DFT results

Within DFT-LDA, Al4N2PAs [P3m1, trigonal] is found to have a theoretical band gap of 0.00 eV. The (110) face of V8AlGe2 [C2/m, monoclinic] (7.9 Å thin film) was studied in HISS, where its theoretical band gap equals 0.00 eV. Within HISS, the (001) face of Ti8Ir2Ga [C2/m, monoclinic] (11.9 Å thin film) is found to have a theoretical band gap of 0.00 eV. Within HSE06 hybrid DFT, Ti2CoAl [R3m, rhombohedral] is found to have a theoretical band gap of 0.00 eV. Within HSE12s, ordered Sn0.25Ge0.75 [Pmm2, orthorhombic] is found to have a theoretical band gap of 0.00 eV. The (11-20) face of VZrCN [R-3m, rhombohedral] (6.2 Å thin film) was studied in DFT-LDA, where its theoretical band gap equals 0.00 eV. SnZnGe2O6 [C2/c] was studied in HISS, where its theoretical band gap equals 3.71 eV. The (010) face of NbPtSi [Pnma, orthorhombic] (9.5 Å thin film) was studied in HSE06 hybrid DFT, where its theoretical band gap equals 0.00 eV.